Simulation summary

r²SCAN predicts that diffusion of the pair of substitutional Ru and a vacancy on Al sites along the Σ3 (111)[1-10] symmetric tilt grain boundary in CsCl-type RhAl (remark: not checked against measurements; the defect's lowest form includes an antisite, and might come apart; not relaxed in its magnetic state) has a segregation energy from the same defect in bulk RhAl (negative if bound) of -1.27 eV.